Computed values

Q: What does r2SCAN meta-GGA give for the point defect Al(Zn)⁰ in AlZn₂Ba [R-3m] (32-atom cell)?
A: The mean radial displacement of the defect's first coordination shell (positive outward) is 0.012 Å and the largest host-atom relaxation distance is 0.093 Å.